Simulation summary

Q: What does r2SCAN+rVV10 with HSE06 band edges give for InGaN2 (100) [wurtzite (11-20)] on top of TlAsS2 (001)?
A: The valence band discontinuity ΔEv (positive if higher in InGaN2) is -0.571 eV and the conduction band discontinuity ΔEc (positive if higher in InGaN2) is -1.13 eV.

Q: What does r2SCAN+rVV10 give for a CaFI/HfNI heterobilayer?
A: The areal binding energy is 11.9 meV Å⁻², the van der Waals gap is 3.84 Å and the interface dipole energy is -0.000510 eV.

Task: estimate the r2SCAN+rVV10 with HSE06 band edges result for Pm-3m TbHg(110) on P-4m2 CdZnTe2(100) [zincblende (110)] (remark: this method failed a lab check: a barrier's change between two metals on one substrate; 4f levels left out).
Answer: Schottky barrier height for electrons 0.414 eV and Schottky barrier height for holes 1.12 eV

Task: estimate the r2SCAN+rVV10 result for NdGa2 (0001) with a Nb5Te4 (100) overlayer.
Answer: interfacial work of separation 1.51 J m-2, shortest distance across the interface 3.00 Å and contact potential difference 0.554 eV

Q: What does r2SCAN+rVV10 give for Pnma LaYO3(100) on F-43m CdSe(110), fit 2?
A: The interfacial work of separation is 1.10 J m-2, the shortest distance across the interface is 2.17 Å and the interface dipole potential is -1.11 eV.

Task: estimate the r2SCAN+rVV10 with HSE06 band edges result for SiO2 (100) [I-42d] on top of ScNiSb (110).
Answer: valence band discontinuity ΔEv (positive if higher in SiO2) -4.82 eV and conduction band discontinuity ΔEc (positive if higher in SiO2) 2.65 eV

Q: What does r2SCAN give for Ge5ILa8 (space group I-4)?
A: The modulus of elasticity in shear is 24 GPa and the Young's modulus (Y) is 63 GPa.

Task: estimate the HSE06 with spin–orbit coupling result for the junction between Si and Si1−xSnx (x = 0.03125) grown on Si(110).
Answer: conduction band discontinuity ΔEc (positive if higher in Si0.96875Sn0.03125) -0.0280 eV, valence band discontinuity ΔEv (positive if higher in Si) -0.147 eV, computed band gap of Si 1.12 eV and computed band gap of Si0.96875Sn0.03125 0.948 eV